CBr3F (Pnma); r²SCAN+rVV10; mean atoms-in-molecules (AIM) charge on C 0.66 e; mean atoms-in-molecules (AIM) charge on Br 0.00 e; mean atoms-in-molecules (AIM) charge on F -0.68 e
Y6CoSe5 (C2/m); r2SCAN; ω_p 1.34 eV; RMS Fermi velocity 2.10 ×10⁵ m/s; figure of merit ρ_0λ 60.8 ×10⁻¹⁶ Ω m²; ω_p,min 1.22 eV; max. plasma freq. 1.44 eV; resistivity–mean free path product along the best axis 53.5 ×10⁻¹⁶ Ω m²
LiPdPtGa (I-4m2); r2SCAN; spectral extent of optical hyperbolicity 0.00 eV; ⟨ε_2^inter⟩ (800–2500 nm) 24
Sc3Pt4Zn (P4/mmm); r2SCAN; real part of the dielectric function at 633 nm -1.9; imaginary part of the dielectric constant at a wavelength of 633 nm 14
C2HAgN4O2 (P2_1/c); r²SCAN+rVV10; Ag-site V_zz 19.8 ×10²¹ V/m²; EFG asymmetry (Ag) 0.43; H-site V_zz 2.83 ×10²¹ V/m²; EFG asymmetry (H) 0.08; magnitude of e²qQ/h at the H site 0.195 MHz; H NQR frequency ν_NQR (highest line) 0.150 MHz
LaMg2SnSi (I4mm); r2SCAN; unscreened free-electron (Drude) plasma energy 4.42 eV; unscreened plasma energy (minimum over polarisation directions) 3.40 eV; first (lowest) plasmon energy 12.99 eV; absorptance averaged over the solar spectrum in the opaque limit 45 %; luminous transmittance of a 10 nm thick film 27 %; spectral extent of optical hyperbolicity 0.00 eV
XeF4 (P2_1/c); r²SCAN+rVV10; C44 18.0 GPa; C55 12.5 GPa; C66 9.9 GPa; C15 7.2 GPa; C25 -0.3 GPa; C35 -5.5 GPa
RbLiO (Pnma); HSE06; computed E_gap 3.85 eV
C4H6N2OS (P2_12_12_1); r²SCAN+rVV10; energy above the convex hull 268 meV/atom; atomisation energy per atom 4.45 eV atom⁻¹; density ρ 1.56 g/cm³
KLiTiO3 (Cmcm); r2SCAN; C11 182 GPa; C12 29.1 GPa; C13 10.8 GPa; C22 116 GPa; C23 39.2 GPa; C33 266 GPa
SrCa2Rh6P6 (Immm); r2SCAN; rhodium 4d occupation number per atom 8.3; Rh 4d-band center vs. E_F (occupied states) -3.75 eV; phosphorus 3p occupation number per atom 3.7; P 3p-band center vs. E_F (occupied states) -4.94 eV
PdSiSe (Pca2_1); r2SCAN; bulk modulus B_0 115 GPa
LaRuB4 (Pbam); r2SCAN; La-site V_zz 5.13 ×10²¹ V/m²; EFG asymmetry (La) 0.26; magnitude of e²qQ/h at the La site 25.6 MHz; La NQR frequency ν_NQR (highest line) 5.44 MHz; Ru-site V_zz 6.07 ×10²¹ V/m²; EFG asymmetry (Ru) 0.19
Cu3MnO6 (P2_1/c); r²SCAN+U; θ_CW -354 K
MgZr3PdPt2In2 (Amm2); r2SCAN; bulk modulus B_0 135 GPa
NaLiHgBr4 (Imma); r²SCAN+rVV10; mercury 5d occupation number per atom 10; Hg 5d-band center vs. VBM (occupied states) -5.46 eV; bromine 4p occupation number per atom 5.6; Br 4p-band center vs. VBM (occupied states) -1.24 eV
PbYb2S4 (Pnma); r²SCAN+rVV10; average QTAIM atomic volume of Pb 26.2 Å³; average QTAIM atomic volume of Yb 15.4 Å³; average QTAIM atomic volume of S 28.2 Å³
LaCrMnC2 (I-4m2); r2SCAN; absorption cross section per unit volume of a small sphere in water from 400 to 700 nm 18 μm²/μm³; absorption cross section per unit volume of a small sphere in water from 700 to 1350 nm 4.8 μm²/μm³
C2H8Li2N8O8 (C2/c); r²SCAN+rVV10; Li-site V_zz 0.108 ×10²¹ V/m²; EFG asymmetry (Li) 0.95; magnitude of e²qQ/h at the Li site 0.104 MHz; Li NQR frequency ν_NQR (highest line) 0.059 MHz; C-site V_zz 1.58 ×10²¹ V/m²; EFG asymmetry (C) 0.06
CeCu3Mn4O12 (Im-3); r²SCAN+U; ω_p 2.43 eV; RMS Fermi velocity 3.18 ×10⁵ m/s; figure of merit ρ_0λ 28.2 ×10⁻¹⁶ Ω m²; degree of transport spin polarisation 100 %
trirutile LiV2F6; r²SCAN+U; volume per atom 11.2 A^3/atom
Nb4AuSnC2 (P-6m2); r2SCAN; bulk modulus B_0 189 GPa
YRuAl (Pnma); r2SCAN; L* value 84; CIE a* -1; b* coordinate in CIELAB colour space 4; chroma (C*_ab) 4
K2CaUTe4 (P2/m); r²SCAN+rVV10; E_f -1.40 eV atom⁻¹